First-principles data

| formula | space group | case | theory | remark | result |
|---|---|---|---|---|---|
| Ni<sub>3</sub>Sb<sub>2</sub>Sn<sub>2</sub> | #12 | -1% biaxial strain in the (001) plane, indexed on the ordered cell | GGA-PBE | - | density of states within about 0.4 eV of the Fermi level 0.449 states/eV per atom |
| dipalladium silicide | #157 | - | GGA-PBEsol | - | density of states within about 0.4 eV of the Fermi level 0.209 states/eV per atom |
| CuSbSr | #194 | - | LDA | doubtful | density of states within about 0.4 eV of the Fermi level 0.139 states/eV per atom |
| As<sub>2</sub>BeGe | #160 | point defect Te<sub>As</sub> (next to 1 Be and 3 Ge), 1 in every 14 substituted | PBE+D3 | - | density of states within about 0.4 eV of the Fermi level 0.118 states/eV per atom |
| MoNW | #109 | point defect B<sub>N</sub>, 25% B doping | GGA-PBE | - | density of states within about 0.4 eV of the Fermi level 0.495 states/eV per atom |
| Al<sub>5</sub>Ta<sub>3</sub> | #123 | - | r²SCAN | - | density of states within about 0.4 eV of the Fermi level 0.404 states/eV per atom |
| MoP<sub>3</sub>TaW | #156 | point defect Zr<sub>Ta</sub>, 1 in every 4 substituted | GGA-PBE | - | density of states within about 0.4 eV of the Fermi level 0.403 states/eV per atom |
| EuO | Fm-3m | neutral O vacancy, 32-atom cell | r²SCAN | doubtful | density of states within about 0.4 eV of the Fermi level 0.661 states/eV per atom; spin polarisation near the Fermi level 74.83 % |